amorphous InGaZnO4, O atom (bonded to 2 In, 1 Ga and 1 Zn; 3.47 Å from the defect) at an O vacancy (charge 0; the missing O was bonded to 2 In and 1 Zn; nearest metals Zn at 1.7 Å, In at 1.8 Å, In at 2.2 Å, Zn at 2.7 Å and Zn at 3.1 Å) | r2SCAN (remark: not checked against measurements; a learned potential made the glass; with the core hole its sign may differ) | initial-state O 1s binding-energy shift (relative to its element's mean in the defect-free film) 0.43 eV | initial-state O 1s binding-energy shift (relative to the same atom without the defect) 0.06 eV